{"compound": "ZnIn2Te4", "space_group": "I-4", "method": "HSE06 hybrid DFT", "average volume per atom [Å³/atom]": 34.4}
{"compound": "cadmium silicon phosphide", "space_group": "I-42d, #122", "method": "vdW-DF3-opt2", "average volume per atom [Å³/atom]": 21.2}